Simulation summary

Compound; Symmetry; Case; Functional; Remark; Result
the reaction MoO(Cp)* → Mo(Cp)* + O* on Mo(110); -; -; harmonic transition-state theory on RPBE//rev-vdW-DF2; "an adsorbate's ring lies on the surface, and has nearly left its metal; the barrier may be too low, as DFT didn't follow the whole path"; common logarithm of the rate constant of the back reaction in s⁻¹ per site, at 300 °C and unit coverages 5.9
zinc-blende SiGe; F-43m; substitutional Tc impurity at the Si site, an ordered alloy, charge 0, spin 1/2, about D2d symmetry, nucleus: Tc with 4 Ge at 2.42 to 2.43 Å, part of the defect and with the most spin; r2SCAN on HSE06 geometries; not checked against measurements; e²qQ/h of ⁹⁹Tc -32.2 MHz
BCl3 on the fluorinated rutile GeO2(110) surface carrying 5.6 terminal and 5.6 bridging F atoms per nm²; -; coverage 0.93 per nm², reacted: split into BFCl2 (with F from the surface, unbound) and Cl (on Ge), 1 B-Cl bond opened; HSE06-D3//r2SCAN+rVV10; "not checked against measurements; depends on the slab's thickness; other products may be lower"; reactive adsorption energy relative to the gas-phase molecule (negative = exothermic) -0.85 eV
reaction 5 ZrSi2(s) + Zr(N(CH3)2)4(g) → 2 ZrSi(s) + 8 SiC(s) + 4 ZrN(s) + 12 H2(g); -; -; r2SCAN+rVV10//rev-vdW-DF2; this method missed its lab check, putting depositions too far uphill; "reaction energy (electronic) -8.51 eV; Gibbs free energy of reaction at 200 °C and 1 bar partial pressure of each gas -16.27 eV; Gibbs free energy of reaction at 300 °C and 1 bar partial pressure of each gas -17.33 eV; Gibbs free energy of reaction at 400 °C and 1 bar partial pressure of each gas -18.43 eV"
single La interstitial in densified amorphous SiO2; -; averaged over the lowest-energy site in each cell; HSE06 on r2SCAN geometries; "not checked against measurements; the glass is a bond-switching model"; charge-state transition level (3+/+) referenced to the VBM 3.50 eV
tetragonal SrTiO3; I4/mcm; Pt on Ti's site, charge +1, spin 1/2, about C1 symmetry, nucleus: O with 2 Ti at 1.88 to 2.04 Å and 2 Sr at 2.66 to 2.68 Å, 4.24 Å from the atom with the most spin; r2SCAN on HSE06 geometries; some of the distortion may be the host's own; "e²qQ/h for ¹⁷O -0.95 MHz; Voronoi atomic spin population ρ 0.024 electrons"
amorphous InGaZnO4 surface carrying 6.9 × 10¹⁴ OH/cm²; -; "band of the Ga-O stretch of OH bonded to Ga (the higher in wavenumber of 2 such; one mode per cell) at the reacting site before the step O-H* + WF6 → O-WF5* + HF, cell area 1.2 nm²"; rev-vdW-DF2; "such values missed their lab check in r2SCAN+rVV10; one small patch, and a learned potential made the glass"; harmonic vibrational wavenumber ν̃ 641 cm^-1
2D MoS2 monolayer with one top S in 16 removed; -; etch step COF2(g) → COF (near the surface, with no covalent bond to it) + F (on 3 Mo) (COF2 breaking its C-F bond), 1.40 nm² surface cell; transition-state theory on HSE06-D3(BJ)//r2SCAN+rVV10; "not checked against measurements; its electronic state is in doubt"; "log10 of the elementary-step rate per free surface site in s⁻¹ from the gas at p = 1 Torr and T = 25 °C -27.7; log10 of the elementary-step rate per free surface site in s⁻¹ from the gas at p = 1 Torr and T = 250 °C -14.6; log10 of the elementary-step rate per free surface site in s⁻¹ from the gas at p = 1 Torr and T = 600 °C -7.3; log10(k/s⁻¹) for barrier crossing from the adsorbed state at 25 °C -21.3; log10(k/s⁻¹) for barrier crossing from the adsorbed state at 250 °C -6.7; log10(k/s⁻¹) for barrier crossing from the adsorbed state at 600 °C 1.1"
Ru(C6H6)(chd)* → Ru(cyclo[CCHCHCHCHCH])(chd)* + H* on Ru(10-15) with 5.9 CO/nm² preadsorbed; -; 1.69 nm² cell, chd: 1,3-cyclohexadiene; optB88-vdW//rev-vdW-DF2; the same calculation in rev-vdW-DF2 missed its lab check on clean surfaces' barriers; transition-state energy relative to that on the clean surface, both referenced to the gas phase 0.31 eV
second intermediate in the aqueous cleavage of the Si-Si bond of Si(OH)3-Si(GeH3)3 (a cluster model of SiGe) by OH⁻; -; "3 further explicit waters, etchant at 1 mol/L, associative path; at this point: with the bond broken and a new group on the center"; ωB97M-V/SMD//B3LYP-D4; -; "intrinsic atomic orbital partial charge on the central silicon atom 1.93 e; IAO partial charge of the leaving silicon atom -0.37 e"
beta-Ga2O3; C2/m; substitutional Be impurity at the Ga site complexed with a substitutional Be impurity at the Ga site, charge -1, spin 1/2, on the Ga site with 4 O at a mean 1.84 Å and the Ga site with 4 O at a mean 1.84 Å, about Cs symmetry, nucleus: O with 3 Ga at 1.84 to 1.94 Å, 2.64 Å from the atom with the most spin; PBEsol on HSE06 geometries; -; "isotropic hyperfine interaction with the oxygen-17 nucleus -11.9 MHz; anisotropic ¹⁷O hyperfine coupling constant b (A∥ = a + 2b) -18.6 MHz; e²qQ/h for ¹⁷O 4.10 MHz; Voronoi atomic spin population ρ 0.114 electrons"
cubic AlP; -; substitutional Ru impurity at the Al site, +1 charge state, excluding phonon scattering by free carriers; PBEsol (partly with r2SCAN force constants) + T-matrix and Boltzmann transport; "the same calculation in r2SCAN missed its lab check on dopants that give free carriers; the defect's scattering is probably a little low"; "kL (300 K, defect conc. 1e17 cm⁻³) 82.5 W/mK; lattice thermal conductivity κL (300 K, 1e18 defects/cm³) 80.9 W/mK; lattice heat conductivity for 1 × 10¹⁹ defects per cubic centimeter at 300 K 70.4 W/mK; lattice thermal conductivity κL (300 K, 1e20 defects/cm³) 41.6 W/mK; κ_lat(300 K) at a defect concentration of 1×10²¹ cm⁻³ 15.4 W/mK"
diffusion of the pair of substitutional S and a vacancy on Al sites in bulk CsCl-type RuAl; -; -; DFT-r2SCAN; "not checked against measurements; the defect's lowest form includes an antisite, and might come apart; not relaxed in its magnetic state"; activation barrier for migration 3.42 eV
gaseous Ga(CH3CH2O)(CH3)2; -; -; ωB97X-D3(BJ); -; dipole moment 1.61 D
amorphous ternary oxide containing gallium and zinc in a mole ratio of 1 to 1; -; "H atom (neighbours Ga at 1.60 Å (which has 3 O), Ga at 2.02 Å (3 O); nearest O at 2.60 and 2.70 Å) at an O vacancy holding one H (charge 0; as H on metal; the missing O was bonded to 2 Ga and 2 Zn; nearest metals Ga at 1.7 Å, Ga at 1.9 Å, Zn at 2.2 Å, Zn at 2.4 Å and Zn at 3.5 Å)"; DFT-r2SCAN; "a learned potential made the glass; this form is never the stable one in HSE06"; s-projected atomic spin population (PAW sphere) 0.019 electrons
monoclinic HfO2; P21/c; Sn on Hf's site next to W on Hf's site, charge +1, spin 1/2, about C1 symmetry, nucleus: O with 1 W at 1.97 Å and 2 Hf at 2.10 to 2.17 Å, 1.97 Å from the atom with the most spin; PBEsol on HSE06 geometries; -; "isotropic hyperfine interaction with the oxygen-17 nucleus 1.60 MHz; anisotropic ¹⁷O hyperfine coupling constant b (A∥ = a + 2b) -5.40 MHz; e²qQ/h for ¹⁷O -2.58 MHz; Voronoi atomic spin population ρ 0.041 electrons"